First-principles data

According to rev-vdW-DF2//r2SCAN+rVV10, the reaction C-H* + RuO4 → C-(RuO4·H)* at a full inhibitor layer of butyl(dimethylamino)dimethylsilane (bound by SiMe2(nBu)(NMe2) + H* → SiC6H15* + C2H7N; 0.7 per nm²) on methylated amorphous SiO2 (a model of SiOCH), with 2.8 Si-CH3 and 1.4 OH per nm² (1.45 nm² cell) (remark: not checked against measurements; one patch of a glass that a learned potential made; the slab may have a lower form) has an E$_{TS}$ − E(separated reactants) of 0.91 eV, a reaction barrier from the adsorbed state of 1.26 eV, an increase in TS energy caused by the inhibitor, relative to the uninhibited surface, each at its best site of 0.08 eV and a ΔE$_{rxn}$ (separated reactants → adsorbed products) of -0.52 eV.

According to optB88-vdW//r2SCAN+rVV10, the reaction [C2H3O2]* + Mo(C6H6)2 → [C2H3O2]Mo(C6H6)* + C6H6 at a full inhibitor layer of acetic acid (bound by AcOH + NH2* → C2H3O2* + NH3; 4.3 per nm²), less one molecule per cell, on amorphous Si3N4 with 4.3 NH2 and 4.3 NH per nm² (1.16 nm² cell) (remark: not checked against measurements; a structure isn't fully relaxed; from a constrained structure, not a true saddle; its edge-sharing tetrahedra may be unusually reactive; one patch of a glass that a learned potential made; the slab has a lower form; the true top may be higher) has an E$_{TS}$ − E(separated reactants) of -0.30 eV.

At the optB88-vdW//r2SCAN+rVV10 level, the reaction Ta(NtBu)(NMe2)3 → Ta(NtBu)(NMe2)2* + NMe2* (Ta(NtBu)(NMe2)3 = (tert-butylimido)tris(dimethylamido)tantalum) at a full inhibitor layer of (dimethylamino)trimethylsilane (bound by SiMe3(NMe2) → SiC5H14N* + ½ H2; 1.9 per nm²) on bare Ru(0001) (1.57 nm² cell) (remark: not checked against measurements; from a constrained structure, not a true saddle; the inhibitors move aside, over an unknown barrier) shows an E$_{TS}$ − E(separated reactants) of 1.39 eV, a reaction barrier from the adsorbed state of 2.05 eV and an increase in TS energy caused by the inhibitor, relative to the uninhibited surface, each at its best site of 4.32 eV.

According to r2SCAN+rVV10, the reaction [C5H14NSi]* + HfI4 → I* + [C5H14NSi]HfI3* at a full inhibitor layer of (dimethylamino)trimethylsilane (bound by SiMe3(NMe2) → SiC5H14N* + ½ H2; 2.0 per nm²) on bare W(110) (1.48 nm² cell) (remark: not checked against measurements; the top may be a constrained point on the way into the layer) has an E$_{TS}$ − E(separated reactants) of 0.57 eV and a reaction barrier from the adsorbed state of 1.03 eV.